DFT results

crystal, space group, system, method, remark, result
Mg₂LaAu₄Zn, #166, -, r²SCAN+D3(BJ)-ATM, doubtful: it includes the strain energy of another functional's geometry, E_form -0.60 eV/atom
CaTiF5, C2/c, "S substituting for F (site 1 of 3), 1 in 20", HSE06, -, net spin magnetization integrated over the cell 3 μB; largest local spin magnetic moment μ_spin 0.759 μB
cadmium germanium nitride (CdGeN₂), -, "(010)-oriented slab, about 14 Å thick, orientation given in the ordered crystal's axes, with zinc in place of the outermost cadmium", HSE06, -, calculated bandgap 2.25 eV
Ta₃Ti₂VC₆, #2, -, HSE06, -, density of electronic states g(E) within roughly 0.4 eV on either side of the Fermi level 0.274 states/eV per atom
Pd3Au8, C2/m, "neutral Au interstitial, 33-atom cell", r2SCAN, -, maximum host-atom displacement Δr_max 1.740 Å
Hf₂TaSi₂ (100), #127, film 16.9 angstroms in thickness, rMS-RPBEl, -, density of electronic states g(E) within roughly 0.2 eV on either side of the Fermi level 0.606 states/eV per atom
TiAg2F8, P-3m1, -, LDA, doubtful: it includes the strain energy of another functional's geometry, E_form -2.21 eV/atom
Ca₂ZnO₃, #71, -, PBEsol, -, E_form -2.45 eV/atom